Simulation summary

Task: estimate the transition-state theory with Eckart tunneling on ωB97M-V//ωB97X-D3(BJ) result for the gas-phase ligand-exchange reaction WF₆ + AlCl₃ → WClF₅ + AlCl₂F (remark: not checked against measurements; a lower saddle may exist).
Answer: log10 of the reaction probability per collision (100 °C, high-pressure limit) -10.8, log10 of the reaction probability per collision (200 °C, high-pressure limit) -9.7, log10 of the reaction probability per collision (300 °C, high-pressure limit) -8.9 and log10 of the reaction probability per collision (400 °C, high-pressure limit) -8.4

Task: estimate the transition-state theory with Eckart tunneling on ωB97M-V//ωB97X-D3(BJ) result for the gas-phase formation of Rh(HCOO)Cl₂ and HCl from RhCl₃ and HCOOH by protonolysis (remark: this method missed its lab check on rates; a ground state's spin is unsure; needs a change of spin, so may be far slower; overstated, as the saddle lies below the reactants).
Answer: log10 of the reaction probability per collision (100 °C, singlet path, high-pressure limit) -2.7, log10 of the reaction probability per collision (200 °C, singlet path, high-pressure limit) -3.3, log10 of the reaction probability per collision (300 °C, singlet path, high-pressure limit) -3.6 and log10 of the reaction probability per collision (400 °C, singlet path, high-pressure limit) -3.8

Q: What does transition-state theory on rev-vdW-DF2//r2SCAN+rVV10 give for the reaction MoCl5 → MoCl4* + Cl* on bare WC(0001), ending in W (0.88 nm² cell, gas at 10 Pa) (remark: this method missed its lab check on sticking probabilities; a lower, reacted state exists; an upper limit; no saddle was found)?
A: The log10 of the reaction probability per collision (250 °C) is 0.0.

Q: What does transition-state theory on r2SCAN+rVV10 give for the reaction [C2H3O2]* + WCl5 → Cl* + [C2H3O2]WCl4* at a full inhibitor layer of acetic acid (bound by AcOH → C2H3O2* + ½ H2; 7.4 per nm²) on clean W(110) surface (1.48 nm² cell, gas at 10 Pa) (remark: not checked against measurements; from a constrained structure, not a true saddle; with estimated vibrations)?
A: The log10 of the reaction probability per collision (400 °C) is -25.8.